Calculated properties

[HSE06 on r2SCAN geometries] amorphous InGaZnO4 (cooled at 3 K/ps), H atom (neighbours Zn at 1.81 Å (which has 4 O), Zn at 1.94 Å (4 O); nearest O at 2.32 and 2.58 Å) with the most spin in its sphere at interstitial H (charge 0; as H on metal; nearest metals Zn at 1.8 Å, Zn at 1.9 Å, Ga at 2.5 Å, Zn at 2.8 Å and Ga at 3.2 Å) (remark: a learned potential made the glass; the structure isn't a minimum in HSE06; this form is never the stable one in HSE06): l = 0 component of the spin population in the atom's PAW augmentation sphere = 0.229 electrons
[HSE06 on r2SCAN geometries] amorphous In-Ga-Zn-O (In:Ga:Zn = 5:1:6), H atom (neighbours Zn at 1.74 Å (which has 4 O); nearest O at 2.26 and 2.46 Å) at interstitial H (charge 0; as H on metal; nearest metals Zn at 1.7 Å, In at 2.5 Å, Zn at 3.1 Å, In at 3.1 Å and In at 3.3 Å) (remark: a learned potential made the glass; the structure isn't a minimum in HSE06; this form is never the stable one in HSE06): l = 0 component of the spin population in the atom's PAW augmentation sphere = 0.231 electrons
[HSE06 on r2SCAN geometries] amorphous In-Ga-Zn-O (In:Ga:Zn = 1:4:1), O atom (neighbours Ga at 1.85 Å (which has 4 O), Ga at 1.87 Å (5 O), Ga at 2.20 Å (5 O); 2.36 Å from the defect) at interstitial H (charge 0; as H on metal; nearest metals Zn at 2.0 Å, Ga at 2.1 Å, Ga at 2.6 Å, Ga at 2.9 Å and Ga at 3.2 Å) (remark: a learned potential made the glass; this form is never the stable one in HSE06): l = 0 component of the spin population in the atom's PAW augmentation sphere = 0.002 electrons, p spin population ρp inside the atom's PAW sphere = 0.048 electrons
[HSE06 on r2SCAN geometries] amorphous In-Ga-Zn-O (In:Ga:Zn = 1:3:2), In atom (neighbours O at 2.05, 2.19, 2.20, 2.20, 2.29 and 2.31 Å; nearest metal Zn at 2.96 Å; 3.79 Å from the defect) at an O vacancy (charge +1; the missing O was bonded to 2 Ga and 2 Zn; nearest metals Zn at 1.6 Å, Ga at 1.8 Å, Ga at 2.3 Å, Zn at 2.4 Å and Ga at 3.4 Å) (remark: a learned potential made the glass; this form is never the stable one in HSE06): l = 0 component of the spin population in the atom's PAW augmentation sphere = 0.002 electrons, p spin population ρp inside the atom's PAW sphere = 0.000 electrons, d component of the site-projected spin magnetisation (PAW sphere) = 0.001 electrons
[DFT-r2SCAN] amorphous In-Ga-Zn-O (In:Ga:Zn = 1:1:2), H atom (neighbours Zn at 1.75 Å (which has 5 O); nearest O at 2.28 and 2.49 Å) with the most spin in its sphere at interstitial H (charge 0; as H on metal; nearest metals Zn at 1.7 Å, Zn at 2.3 Å, In at 2.7 Å, Ga at 2.7 Å and Zn at 3.0 Å) (remark: a learned potential made the glass; this form is never the stable one in HSE06): l = 0 component of the spin population in the atom's PAW augmentation sphere = 0.259 electrons
[DFT-r2SCAN] amorphous In-Zn oxide (In:Zn = 1:5), Zn atom (neighbours O at 1.95, 1.96 and 2.00 Å; nearest metal Zn at 2.69 Å; 1.85 Å from the defect) at an O vacancy (charge +1; the missing O was bonded to 4 Zn; nearest metals Zn at 1.8 Å, Zn at 1.9 Å, Zn at 2.0 Å, Zn at 2.5 Å and Zn at 3.2 Å) (remark: a learned potential made the glass; this form is never the stable one in HSE06): l = 0 component of the spin population in the atom's PAW augmentation sphere = 0.025 electrons, p spin population ρp inside the atom's PAW sphere = 0.032 electrons, d component of the site-projected spin magnetisation (PAW sphere) = 0.010 electrons
[HSE06 on r2SCAN geometries] amorphous Ga2O3 (a-Ga2O3), Ga atom (neighbours O at 1.82, 1.84, 1.92 and 2.04 Å; nearest metal Ga at 2.83 Å; 1.94 Å from the defect) at an O vacancy (charge +1; the missing O was bonded to 2 Ga; nearest metals Ga at 1.8 Å, Ga at 1.9 Å, Ga at 2.6 Å, Ga at 3.6 Å and Ga at 3.6 Å) (remark: a learned potential made the glass; the structure isn't a minimum in HSE06; this form is never the stable one in HSE06): l = 0 component of the spin population in the atom's PAW augmentation sphere = 0.014 electrons, p spin population ρp inside the atom's PAW sphere = 0.034 electrons, d component of the site-projected spin magnetisation (PAW sphere) = 0.011 electrons
[HSE06 on r2SCAN geometries] amorphous In-Ga-Zn-O (In:Ga:Zn = 3:2:1), H atom (neighbours In at 2.02 Å (which has 5 O), In at 2.16 Å (5 O), In at 2.32 Å (4 O); nearest O at 2.53 and 2.81 Å) at an O vacancy holding one H (charge 0; as H on metal; the missing O was bonded to 3 In; nearest metals In at 2.0 Å, In at 2.3 Å, In at 2.5 Å, In at 3.0 Å and In at 3.5 Å) (remark: a learned potential made the glass; it may ionize in a larger cell; this form is never the stable one in HSE06): l = 0 component of the spin population in the atom's PAW augmentation sphere = 0.022 electrons
[LAK on r2SCAN geometries] indium zinc oxide (amorphous, 1 In per 2 Zn), In atom (neighbours O at 2.10, 2.16, 2.16, 2.22, 2.30 and 2.56 Å; nearest metal Zn at 3.06 Å; 4.36 Å from the defect) at interstitial H (charge 0; as H on metal; nearest metals Zn at 1.7 Å, In at 2.4 Å, Zn at 2.8 Å, In at 2.9 Å and Zn at 3.1 Å) (remark: a learned potential made the glass; the structure isn't a minimum in HSE06; this form is never the stable one in HSE06): l = 0 component of the spin population in the atom's PAW augmentation sphere = -0.003 electrons, p spin population ρp inside the atom's PAW sphere = -0.001 electrons, d component of the site-projected spin magnetisation (PAW sphere) = 0.001 electrons
[HSE06 on r2SCAN geometries] indium gallium oxide (amorphous, 2 In per 1 Ga), O atom (neighbours Ga at 2.02 Å (which has 5 O), In at 2.05 Å (4 O), In at 2.10 Å (5 O); 2.67 Å from the defect) at an O vacancy (charge +1; the missing O was bonded to 4 In; nearest metals In at 1.9 Å, In at 2.1 Å, In at 2.3 Å, In at 2.5 Å and Ga at 3.4 Å) (remark: a learned potential made the glass; it may ionize in a larger cell; this form is never the stable one in HSE06): l = 0 component of the spin population in the atom's PAW augmentation sphere = 0.007 electrons, p spin population ρp inside the atom's PAW sphere = 0.070 electrons
[HSE06 on r2SCAN geometries] indium zinc oxide (amorphous, 5 In per 1 Zn), In atom (neighbours O at 2.04, 2.10, 2.17, 2.25, 2.25 and 2.34 Å; nearest metal Zn at 2.98 Å; 3.95 Å from the defect) at an O vacancy holding two H (charge +1; as two H on metals; the missing O was bonded to 4 In and 1 Zn; nearest metals Zn at 1.9 Å, In at 2.4 Å, In at 2.6 Å, In at 2.8 Å and In at 2.8 Å) (remark: a learned potential made the glass; the structure isn't a minimum in HSE06; this form is never the stable one in HSE06): l = 0 component of the spin population in the atom's PAW augmentation sphere = -0.001 electrons, p spin population ρp inside the atom's PAW sphere = -0.001 electrons, d component of the site-projected spin magnetisation (PAW sphere) = 0.000 electrons
[LAK on r2SCAN geometries] amorphous In-Ga-Zn-O (In:Ga:Zn = 3:1:2), In atom (neighbours O at 2.09, 2.12, 2.15, 2.16 and 2.16 Å; nearest metal In at 3.17 Å; 5.38 Å from the defect) at an O vacancy (charge +1; the missing O was bonded to 1 In, 2 Ga and 1 Zn; nearest metals In at 1.8 Å, Ga at 2.1 Å, Zn at 2.1 Å, Ga at 2.2 Å and In at 3.8 Å) (remark: a learned potential made the glass; it may ionize in a larger cell; this form is never the stable one in HSE06): l = 0 component of the spin population in the atom's PAW augmentation sphere = 0.003 electrons, p spin population ρp inside the atom's PAW sphere = 0.001 electrons, d component of the site-projected spin magnetisation (PAW sphere) = 0.000 electrons
[LAK on r2SCAN geometries] amorphous In-Ga-Zn-O (In:Ga:Zn = 2:1:2), In atom (neighbours O at 2.01, 2.07, 2.08 and 2.09 Å; nearest metal Zn at 3.07 Å; 2.09 Å from the defect) at an O vacancy (charge +1; the missing O was bonded to 2 In and 1 Zn; nearest metals In at 2.0 Å, In at 2.1 Å, Zn at 2.3 Å, Zn at 2.9 Å and Ga at 3.6 Å) (remark: a learned potential made the glass; it may ionize in a larger cell; this form is never the stable one in HSE06): l = 0 component of the spin population in the atom's PAW augmentation sphere = 0.022 electrons, p spin population ρp inside the atom's PAW sphere = 0.019 electrons, d component of the site-projected spin magnetisation (PAW sphere) = 0.008 electrons
[HSE06 on r2SCAN geometries] amorphous In-Ga-Zn oxide (In:Ga:Zn = 1:2:1), O atom (neighbours Ga at 1.86 Å (which has 5 O), Zn at 1.96 Å (4 O), In at 2.29 Å (5 O); H at 2.18 Å; 2.18 Å from the defect) at interstitial H (charge 0; as H on metal; nearest metals Zn at 1.9 Å, Ga at 2.7 Å, Ga at 3.0 Å, Ga at 3.2 Å and Zn at 3.4 Å) (remark: a learned potential made the glass; the structure isn't a minimum in HSE06; this form is never the stable one in HSE06): l = 0 component of the spin population in the atom's PAW augmentation sphere = 0.008 electrons, p spin population ρp inside the atom's PAW sphere = 0.130 electrons
[DFT-r2SCAN] indium gallium oxide (amorphous, 1 In per 5 Ga), Ga atom (neighbours O at 1.80, 1.83, 1.88 and 1.89 Å; nearest metal Ga at 3.05 Å; 4.66 Å from the defect) at an O vacancy (charge +1; the missing O was bonded to 3 Ga; nearest metals Ga at 1.8 Å, Ga at 1.8 Å, Ga at 2.1 Å, Ga at 3.6 Å and Ga at 3.7 Å) (remark: a learned potential made the glass; this form is never the stable one in HSE06): l = 0 component of the spin population in the atom's PAW augmentation sphere = 0.005 electrons, p spin population ρp inside the atom's PAW sphere = 0.003 electrons, d component of the site-projected spin magnetisation (PAW sphere) = 0.001 electrons
[HSE06 on r2SCAN geometries] amorphous In-Ga-Zn-O (In:Ga:Zn = 2:3:1), In atom (neighbours O at 2.14, 2.20, 2.23 and 2.39 Å; nearest metal Zn at 3.21 Å; 1.85 Å from the defect) with the most spin in its sphere at an O vacancy (charge +1; the missing O was bonded to 1 In, 1 Ga and 1 Zn; nearest metals In at 1.9 Å, Zn at 2.3 Å, Ga at 2.6 Å, In at 3.0 Å and In at 3.2 Å) (remark: a learned potential made the glass; this form is never the stable one in HSE06): l = 0 component of the spin population in the atom's PAW augmentation sphere = 0.245 electrons, p spin population ρp inside the atom's PAW sphere = 0.095 electrons, d component of the site-projected spin magnetisation (PAW sphere) = 0.001 electrons
[HSE06 on r2SCAN geometries] amorphous In-Ga-Zn-O (In:Ga:Zn = 1:3:6), Ga atom (neighbours O at 1.82, 1.82 and 1.86 Å; nearest metal Ga at 2.63 Å; 2.13 Å from the defect) at an O vacancy (charge +1; the missing O was bonded to 2 Ga and 1 Zn; nearest metals Ga at 1.1 Å, Ga at 2.1 Å, Zn at 2.4 Å, Zn at 3.1 Å and Zn at 3.6 Å) (remark: a learned potential made the glass; this form is never the stable one in HSE06): l = 0 component of the spin population in the atom's PAW augmentation sphere = 0.041 electrons, p spin population ρp inside the atom's PAW sphere = 0.092 electrons, d component of the site-projected spin magnetisation (PAW sphere) = 0.020 electrons
[DFT-r2SCAN] indium gallium oxide (amorphous, 1 In per 1 Ga), Ga atom (neighbours O at 1.84, 1.86, 1.88 and 1.91 Å; nearest metal Ga at 3.17 Å; 4.32 Å from the defect) at an O vacancy (charge +1; the missing O was bonded to 2 In and 1 Ga; nearest metals In at 1.9 Å, In at 2.0 Å, Ga at 2.3 Å, Ga at 3.6 Å and Ga at 3.6 Å) (remark: a learned potential made the glass; this form is never the stable one in HSE06): l = 0 component of the spin population in the atom's PAW augmentation sphere = 0.006 electrons, p spin population ρp inside the atom's PAW sphere = 0.005 electrons, d component of the site-projected spin magnetisation (PAW sphere) = 0.001 electrons
[LAK on r2SCAN geometries] gallium zinc oxide (amorphous, 1 Ga per 1 Zn), Ga atom (neighbours O at 1.92, 1.96, 2.02, 2.08, 2.10 and 2.21 Å; nearest metal Zn at 2.96 Å; 4.66 Å from the defect) at an O vacancy (charge +1; the missing O was bonded to 1 Ga and 2 Zn; nearest metals Zn at 1.7 Å, Ga at 1.9 Å, Zn at 2.1 Å, Ga at 3.1 Å and Ga at 3.4 Å) (remark: a learned potential made the glass; this form is never the stable one in HSE06): l = 0 component of the spin population in the atom's PAW augmentation sphere = 0.001 electrons, p spin population ρp inside the atom's PAW sphere = 0.001 electrons, d component of the site-projected spin magnetisation (PAW sphere) = 0.000 electrons
[LAK on r2SCAN geometries] gallium zinc oxide (amorphous, 1 Ga per 5 Zn), Zn atom (neighbours O at 1.87, 1.94 and 2.02 Å; nearest metal Zn at 2.65 Å; 2.05 Å from the defect) at an O vacancy (charge +1; the missing O was bonded to 1 Ga and 3 Zn; nearest metals Zn at 1.4 Å, Zn at 2.1 Å, Zn at 2.2 Å, Ga at 2.3 Å and Zn at 3.4 Å) (remark: a learned potential made the glass; this form is never the stable one in HSE06): l = 0 component of the spin population in the atom's PAW augmentation sphere = 0.041 electrons, p spin population ρp inside the atom's PAW sphere = 0.055 electrons, d component of the site-projected spin magnetisation (PAW sphere) = 0.010 electrons
[LAK on r2SCAN geometries] gallium zinc oxide (amorphous, 5 Ga per 1 Zn), O atom (neighbours Ga at 1.90 Å (which has 4 O), Ga at 1.92 Å (4 O), Zn at 2.01 Å (4 O); 2.64 Å from the defect) at an O vacancy (charge +1; the missing O was bonded to 3 Ga; nearest metals Ga at 1.7 Å, Ga at 1.7 Å, Ga at 1.9 Å, Ga at 3.2 Å and Zn at 3.3 Å) (remark: a learned potential made the glass; this form is never the stable one in HSE06): l = 0 component of the spin population in the atom's PAW augmentation sphere = 0.019 electrons, p spin population ρp inside the atom's PAW sphere = 0.084 electrons
[LAK on r2SCAN geometries] amorphous In-Ga-Zn oxide (In:Ga:Zn = 2:1:1), Ga atom (neighbours O at 1.87, 1.92, 1.96 and 2.07 Å; nearest metal Zn at 2.94 Å; 1.86 Å from the defect) with the most spin in its sphere at an O vacancy (charge +1; the missing O was bonded to 1 In, 2 Ga and 1 Zn; nearest metals Ga at 1.8 Å, Ga at 1.9 Å, In at 2.2 Å, Zn at 2.2 Å and In at 3.7 Å) (remark: a learned potential made the glass; this form is never the stable one in HSE06): l = 0 component of the spin population in the atom's PAW augmentation sphere = 0.031 electrons, p spin population ρp inside the atom's PAW sphere = 0.046 electrons, d component of the site-projected spin magnetisation (PAW sphere) = 0.011 electrons
[HSE06 on r2SCAN geometries] indium gallium oxide (amorphous, 3 In per 1 Ga), In atom (neighbours O at 2.06, 2.09, 2.09 and 2.10 Å; nearest metal Ga at 3.18 Å; 2.3 Å from the defect) at an O vacancy (charge +1; the missing O was bonded to 4 In; nearest metals In at 2.0 Å, In at 2.3 Å, In at 2.6 Å, In at 3.4 Å and In at 3.9 Å) (remark: a learned potential made the glass; it may ionize in a larger cell; this form is never the stable one in HSE06): l = 0 component of the spin population in the atom's PAW augmentation sphere = 0.021 electrons, p spin population ρp inside the atom's PAW sphere = 0.014 electrons, d component of the site-projected spin magnetisation (PAW sphere) = 0.006 electrons
[HSE06 on r2SCAN geometries] amorphous In-Ga-Zn oxide (In:Ga:Zn = 1:1:4), Ga atom (neighbours O at 1.82, 1.89, 1.89, 2.04 and 2.09 Å; nearest metal Zn at 2.84 Å; 2.35 Å from the defect) at interstitial H (charge 0; as H on metal; nearest metals Zn at 1.8 Å, Zn at 2.1 Å, Ga at 2.4 Å, Zn at 2.4 Å and Zn at 2.9 Å) (remark: a learned potential made the glass; this form is never the stable one in HSE06): l = 0 component of the spin population in the atom's PAW augmentation sphere = -0.003 electrons, p spin population ρp inside the atom's PAW sphere = -0.004 electrons, d component of the site-projected spin magnetisation (PAW sphere) = 0.001 electrons